First-principles data

[r²SCAN] Sr2PdCu4Ge3 [P-4m2]: 4p-projected electron count per Ge site in the occupied bands = 3.5, E_F-referenced center of mass of the occupied Ge 4p partial DOS = -2.68 eV
[r2SCAN+rVV10] Ba5AuBi2O [P4/mmm]: modulus of rigidity = 17.2 GPa, Young's modulus (Y) = 44.3 GPa, Poisson ratio (ν) = 0.29, calculated density = 6.47 g/cm3, bulk modulus = 34.5 GPa, A_U = 0.71
[r²SCAN] VRh4Pt2 [C2/m]: mean Bader charge on vanadium atoms = 1.37 e, mean Bader charge on rhodium atoms = -0.07 e, mean Bader charge on platinum atoms = -0.54 e
[HSE] Cs3Na2NpCl9 [P-3m1]: calculated minimum direct band gap = 2.63 eV